orthorhombic Sc2SnAs [Cmcm], Mössbauer hyperfine parameters of 119Sn by r2SCAN meta-GGA => Sn IS vs. CaSnO3 or SnO2 1.93 mm/s, QS(Sn) 1.40 mm/s, principal EFG component Vzz at the Sn site 14.7 ×10²¹ V/m², tin electric field gradient (EFG) asymmetry parameter 0.97
tetragonal Mg2Ag9Sn [P4/mmm], Mössbauer hyperfine parameters of 119Sn by r2SCAN meta-GGA => Sn IS vs. CaSnO3 or SnO2 2.03 mm/s
tetragonal Ca2AuSn [P4/mmm], Mössbauer hyperfine parameters of 119Sn by r2SCAN meta-GGA => Sn IS vs. CaSnO3 or SnO2 2.22 mm/s, QS(Sn) 1.71 mm/s, principal EFG component Vzz at the Sn site -20.6 ×10²¹ V/m², tin electric field gradient (EFG) asymmetry parameter 0.00
cubic LiLaPdSn [F-43m], Mössbauer hyperfine parameters of 119Sn by r2SCAN meta-GGA => Sn IS vs. CaSnO3 or SnO2 1.70 mm/s, QS(Sn) 0.00 mm/s
orthorhombic NiSnTe [Pca21], Mössbauer hyperfine parameters of 119Sn by r2SCAN meta-GGA => Sn IS vs. CaSnO3 or SnO2 2.31 mm/s, QS(Sn) -1.40 mm/s, principal EFG component Vzz at the Sn site 16.5 ×10²¹ V/m², tin electric field gradient (EFG) asymmetry parameter 0.38
trigonal RbScSnBr6 [P312], Mössbauer hyperfine parameters of 119Sn by r²SCAN+rVV10 => Sn IS vs. CaSnO3 or SnO2 4.20 mm/s, QS(Sn) -0.10 mm/s, principal EFG component Vzz at the Sn site 1.16 ×10²¹ V/m², tin electric field gradient (EFG) asymmetry parameter 0.00
Y6SnSb2Te3 [C2/m], 119Sn Mössbauer spectrum by r²SCAN+rVV10 => Sn IS vs. CaSnO3 or SnO2 1.85 mm/s, QS(Sn) -0.09 mm/s, principal EFG component Vzz at the Sn site 1.04 ×10²¹ V/m², tin electric field gradient (EFG) asymmetry parameter 0.48
trigonal tin ditelluride [P-3m1], Mössbauer hyperfine parameters of 119Sn by r²SCAN+rVV10 => Sn IS vs. CaSnO3 or SnO2 1.81 mm/s, QS(Sn) -0.07 mm/s, principal EFG component Vzz at the Sn site 0.90 ×10²¹ V/m², tin electric field gradient (EFG) asymmetry parameter 0.00
monoclinic Ag2Sn2Te3 [P21/c], Mössbauer hyperfine parameters of 119Sn by r²SCAN+rVV10 => Sn IS vs. CaSnO3 or SnO2 3.29 mm/s, QS(Sn) 0.65 mm/s, principal EFG component Vzz at the Sn site -6.85 ×10²¹ V/m², tin electric field gradient (EFG) asymmetry parameter 0.97
tetragonal VZnSn4 [P4/mcc], Mössbauer hyperfine parameters of 119Sn by r2SCAN meta-GGA => Sn IS vs. CaSnO3 or SnO2 2.41 mm/s, QS(Sn) 1.56 mm/s, principal EFG component Vzz at the Sn site -17.7 ×10²¹ V/m², tin electric field gradient (EFG) asymmetry parameter 0.61
monoclinic Ca2GaSn [P21/m], Mössbauer hyperfine parameters of 119Sn by r2SCAN meta-GGA => Sn IS vs. CaSnO3 or SnO2 1.88 mm/s, QS(Sn) -0.38 mm/s, principal EFG component Vzz at the Sn site 4.61 ×10²¹ V/m², tin electric field gradient (EFG) asymmetry parameter 0.08
tetragonal cobalt distannide [I4/mcm], Mössbauer hyperfine parameters of 119Sn by r2SCAN meta-GGA => Sn IS vs. CaSnO3 or SnO2 2.02 mm/s, QS(Sn) 0.87 mm/s, principal EFG component Vzz at the Sn site -10.4 ×10²¹ V/m², tin electric field gradient (EFG) asymmetry parameter 0.10
CaIrSn2 [Cmcm], 119Sn Mössbauer spectrum by r2SCAN meta-GGA => Sn IS vs. CaSnO3 or SnO2 1.75 mm/s, QS(Sn) -1.18 mm/s, principal EFG component Vzz at the Sn site 14.1 ×10²¹ V/m², tin electric field gradient (EFG) asymmetry parameter 0.26
YPt5Sn2 [Immm], 119Sn Mössbauer spectrum by r2SCAN meta-GGA => Sn IS vs. CaSnO3 or SnO2 1.57 mm/s, QS(Sn) 1.56 mm/s, principal EFG component Vzz at the Sn site -18.8 ×10²¹ V/m², tin electric field gradient (EFG) asymmetry parameter 0.02
SnSb2Te4 [R-3m], 119Sn Mössbauer spectrum by r²SCAN+rVV10 => Sn IS vs. CaSnO3 or SnO2 3.44 mm/s, QS(Sn) -0.02 mm/s, principal EFG component Vzz at the Sn site 0.27 ×10²¹ V/m², tin electric field gradient (EFG) asymmetry parameter 0.00
monoclinic In2SnBi3 [P21/m], Mössbauer hyperfine parameters of 119Sn by r²SCAN+rVV10 => Sn IS vs. CaSnO3 or SnO2 2.57 mm/s, QS(Sn) -0.77 mm/s, principal EFG component Vzz at the Sn site 8.57 ×10²¹ V/m², tin electric field gradient (EFG) asymmetry parameter 0.74
tetragonal Sr2Pt4SnSi3 [P-4m2], Mössbauer hyperfine parameters of 119Sn by r2SCAN meta-GGA => Sn IS vs. CaSnO3 or SnO2 1.64 mm/s, QS(Sn) 1.22 mm/s, principal EFG component Vzz at the Sn site -14.7 ×10²¹ V/m², tin electric field gradient (EFG) asymmetry parameter 0.00
hexagonal Sc3Au2Sn3 [P-62m], Mössbauer hyperfine parameters of 119Sn by r2SCAN meta-GGA => Sn IS vs. CaSnO3 or SnO2 1.98 mm/s, QS(Sn) 0.75 mm/s, principal EFG component Vzz at the Sn site -8.91 ×10²¹ V/m², tin electric field gradient (EFG) asymmetry parameter 0.30
cubic SrCu4Sn [F-43m], Mössbauer hyperfine parameters of 119Sn by r2SCAN meta-GGA => Sn IS vs. CaSnO3 or SnO2 1.84 mm/s, QS(Sn) 0.00 mm/s
Sr2Cu2Sn [C2/c], 119Sn Mössbauer spectrum by r2SCAN meta-GGA => Sn IS vs. CaSnO3 or SnO2 1.74 mm/s, QS(Sn) -0.27 mm/s, principal EFG component Vzz at the Sn site 3.31 ×10²¹ V/m², tin electric field gradient (EFG) asymmetry parameter 0.14
Ba2SnS4 [P21/m], 119Sn Mössbauer spectrum by r²SCAN+rVV10 => Sn IS vs. CaSnO3 or SnO2 1.22 mm/s, QS(Sn) 0.17 mm/s, principal EFG component Vzz at the Sn site -1.98 ×10²¹ V/m², tin electric field gradient (EFG) asymmetry parameter 0.54
cubic Ba2ScSnO6 [Fm-3m], Mössbauer hyperfine parameters of 119Sn by r2SCAN meta-GGA => Sn IS vs. CaSnO3 or SnO2 0.07 mm/s, QS(Sn) 0.00 mm/s
monoclinic AgGa4Sn [C2/m], Mössbauer hyperfine parameters of 119Sn by r2SCAN meta-GGA => Sn IS vs. CaSnO3 or SnO2 2.11 mm/s, QS(Sn) 0.55 mm/s, principal EFG component Vzz at the Sn site -6.20 ×10²¹ V/m², tin electric field gradient (EFG) asymmetry parameter 0.67
Ti6InSn [Amm2], 119Sn Mössbauer spectrum by r2SCAN meta-GGA => Sn IS vs. CaSnO3 or SnO2 1.50 mm/s, QS(Sn) -0.19 mm/s, principal EFG component Vzz at the Sn site 2.21 ×10²¹ V/m², tin electric field gradient (EFG) asymmetry parameter 0.47
Ag2CdSnSe4 [I-42m], 119Sn Mössbauer spectrum by r²SCAN+rVV10 => Sn IS vs. CaSnO3 or SnO2 1.68 mm/s, QS(Sn) -0.04 mm/s, principal EFG component Vzz at the Sn site 0.49 ×10²¹ V/m², tin electric field gradient (EFG) asymmetry parameter 0.00
BaCu2Sn2 [C2/m], 119Sn Mössbauer spectrum by r2SCAN meta-GGA => Sn IS vs. CaSnO3 or SnO2 2.03 mm/s, QS(Sn) 1.96 mm/s, principal EFG component Vzz at the Sn site -21.9 ×10²¹ V/m², tin electric field gradient (EFG) asymmetry parameter 0.71
monoclinic Zr4Co2In3Sn2 [P2/m], Mössbauer hyperfine parameters of 119Sn by r2SCAN meta-GGA => Sn IS vs. CaSnO3 or SnO2 1.85 mm/s, QS(Sn) 1.09 mm/s, principal EFG component Vzz at the Sn site -12.7 ×10²¹ V/m², tin electric field gradient (EFG) asymmetry parameter 0.49
rhombohedral Tl2CdSnBr6 [R3], Mössbauer hyperfine parameters of 119Sn by r²SCAN+rVV10 => Sn IS vs. CaSnO3 or SnO2 4.17 mm/s, QS(Sn) -0.12 mm/s, principal EFG component Vzz at the Sn site 1.40 ×10²¹ V/m², tin electric field gradient (EFG) asymmetry parameter 0.00
PuSnOSe2 [P4/nmm], 119Sn Mössbauer spectrum by r²SCAN+rVV10 => Sn IS vs. CaSnO3 or SnO2 2.98 mm/s, QS(Sn) 0.05 mm/s
hexagonal Hf4SnGeN2 [P-6m2], Mössbauer hyperfine parameters of 119Sn by r2SCAN meta-GGA => Sn IS vs. CaSnO3 or SnO2 1.94 mm/s, QS(Sn) 1.91 mm/s, principal EFG component Vzz at the Sn site -23.1 ×10²¹ V/m², tin electric field gradient (EFG) asymmetry parameter 0.00
NaCl-type tin monoselenide, Mössbauer hyperfine parameters of 119Sn by r²SCAN+rVV10 => Sn IS vs. CaSnO3 or SnO2 3.68 mm/s, QS(Sn) 0.00 mm/s
monoclinic Ga4Sn [C2/m], Mössbauer hyperfine parameters of 119Sn by r2SCAN meta-GGA => Sn IS vs. CaSnO3 or SnO2 3.05 mm/s, QS(Sn) -0.44 mm/s, principal EFG component Vzz at the Sn site 5.33 ×10²¹ V/m², tin electric field gradient (EFG) asymmetry parameter 0.14